First-principles data

formula, symmetry, theory, difference between the direct and fundamental band gaps (HSE06+SOC) [eV], spin–orbit lowering of the HSE06 gap Eg [eV]
PbCaTe2, "P4/mmm, tetragonal", HSE06 with spin-orbit coupling, 0.00, 1.04
ordered Mg0.25Hg0.75Se, "P-43m, cubic", HSE06 with spin-orbit coupling, 0.00, 0.12
PdSe, P42/m, HSE06 with spin-orbit coupling, 0.39, -0.01
ordered InSb0.5P0.5, "I-42d, tetragonal", HSE06 with spin-orbit coupling, 0.00, 0.13
CuAu-ordered GaAlAs2, P-4m2, HSE06 with spin-orbit coupling, 0.07, 0.11
InK3Sb2, "Ibam, orthorhombic", HSE06 with spin-orbit coupling, 0.00, 0.20
SnMgP2, "I-42d, tetragonal", HSE06 with spin-orbit coupling, 0.00, 0.01
ZnIn2SnAs4, I-42m, HSE06 with spin-orbit coupling, 0.00, 0.12
LuBiTe3, R3m, HSE06 with spin-orbit coupling, 0.00, 1.34
ordered Mg0.2Hg0.4Cd0.4Se, "I-4m2, tetragonal", HSE06 with spin-orbit coupling, 0.00, 0.12
GaZn2AgSe4, "I-42m, tetragonal", HSE06 with spin-orbit coupling, 0.00, 0.10
AgSbSe, "Pnma, orthorhombic", HSE06 with spin-orbit coupling, 0.00, 0.13
AlCdSbTe, "R3m, rhombohedral", HSE06 with spin-orbit coupling, 0.00, 0.26
SbSiTe3, "R-3, rhombohedral", HSE06 with spin-orbit coupling, 0.00, 0.26
MoMg3O6, "R3, rhombohedral", HSE06 with spin-orbit coupling, 0.16, 0.03
SnIn4Se8, "R3m, rhombohedral", HSE06 with spin-orbit coupling, 0.05, 0.06